Calculated properties

Calculations on one impact of a neutral 25 eV C atom on bare Si(100) p(2x2) slab with tilted dimers (normal incidence, impact line 1.79 Å from a top Si atom and 0.84 Å from another Si atom 1.4 Å below the top, slab at 0 K) with PBEsol on r2SCAN geometries (remark: not checked against measurements; not converged with the k-mesh; one trajectory, not a mean; too near zero to tell its sign) yield a ΔE_lasting = E(relaxed slab with C) + E(whatever left it, at rest) − E(untouched slab) − E(free C) of -1.84 eV.
With RPBE on r2SCAN geometries, we obtain for one impact of a neutral 25 eV Ar atom on α-cristobalite SiO2(101) surface carrying 4.9 OCH3 per nm² (normal incidence, aimed 0.1 Å from the highest Si atom, on a line passing 1.24 Å from H 1.9 Å above the top and 1.33 Å from C 0.8 Å above the top, slab at 0 K) (remark: not checked against measurements; one trajectory, not a mean) a lasting change in total energy on going from the undisturbed target and free incident particle to the relaxed target plus any departed particles at rest of 0.42 eV.
With PBEsol on r2SCAN geometries, we obtain for one impact of a neutral 75 eV Ar atom on bare Ru(0001) (incident along the normal, aimed at a point 0.1 Å from the highest Ru atom, on a line that passes 0.10 Å from Ru at the top and 1.48 Å from Ru 2.0 Å below the top, slab at 0 K) (remark: not checked against measurements; not converged with the k-mesh; one trajectory, not a mean) a lasting change in total energy on going from the undisturbed target and free incident particle to the relaxed target plus any departed particles at rest of 6.50 eV.
Calculations on one impact of a neutral 5 eV O atom on rearranged form of amorphous Si3N4 with NH2 and NH (incident along the normal, aimed at a point 0.1 Å from the highest Si atom, on a line that passes 0.60 Å from H 0.7 Å above the top and 0.66 Å from N at the top, slab at 0 K) with r²SCAN (remark: not checked against measurements; a longer run might end differently; one trajectory, not a mean; a learned potential made the glass) yield a ΔE_lasting = E(relaxed slab with O) + E(whatever left it, at rest) − E(untouched slab) − E(free O) of -2.31 eV.
With r2SCAN+rVV10 on r2SCAN geometries, we obtain for one impact of a neutral 25 eV Ar atom on bare Al(100) surface (normal incidence, impact parameters 1.06 Å and 1.96 Å to two topmost Al atoms, T = 0 K) (remark: not checked against measurements; one trajectory, not a mean) a lasting change in total energy on going from the undisturbed target and free incident particle to the relaxed target plus any departed particles at rest of 1.09 eV.
Calculations on one impact of a neutral 75 eV Ar atom on fluorinated m-HfO2(-111) slab with F coverage of 18.3 nm⁻² (polar angle 0°, aim 0.1 Å from highest Hf, trajectory clearing F at 1.8 Å above the top by 0.54 Å and Hf at the top by 0.10 Å, T_slab = 0 K) with r2SCAN+rVV10 on r2SCAN geometries (remark: not checked against measurements; one trajectory, not a mean) yield a lasting change in total energy on going from the undisturbed target and free incident particle to the relaxed target plus any departed particles at rest of 7.77 eV.